{"formula": "BaPdNiGa", "sg": "R3m", "xc": "PBEsol+DMFT", "largest screened d-shell local moment in the paramagnetic phase [μ_B]": 0.067, "instantaneous d-shell moment (maximum over sites) [μ_B]": 0.957, "quasiparticle mass enhancement factor m*/mb": 1.190}
{"formula": "BaPdSe2", "sg": "Cmcm", "xc": "ωB97X", "theoretical band gap Eg [eV]": 5.11}
{"formula": "Y2CuAs2", "sg": "P63/mmc", "case": "(11-20) surface, 8.1 Å film", "xc": "SOGGA", "vacuum work function [eV]": 3.63}
{"formula": "Ta2Sn3Se10", "sg": "P-1", "xc": "LDA", "density of states within about 0.4 eV of the Fermi energy [states/eV per atom]": 0.283}
{"formula": "Rb2K2LiAgAs2", "sg": "P-1", "xc": "PBEsol", "ρ_calc [g/cc]": 3.471, "mean NN distance [Å]": 2.974, "cell parameter a [Å]": 5.963, "lattice parameter b [Å]": 6.348, "unit-cell edge length c [Å]": 6.686, "average distance d_avg from Li to the 2 nearest atoms [Å]": 2.503}
{"formula": "Ba3SrNi2H8", "sg": "Amm2", "xc": "r²SCAN", "remark": "doubtful", "hole effective mass (harmonic mean over directions) [mₑ]": 1.083}
{"formula": "BaMgAsH", "sg": "P3m1", "xc": "r²SCAN", "hole effective mass (harmonic mean over directions) [mₑ]": 0.608}
{"formula": "CdSe", "case": "(10-10)-cut slab, ca. 11 Å thick, outermost selenium exchanged for sulfur", "xc": "HSE06@PBE", "E_vac − E_CBM [eV]": 4.35}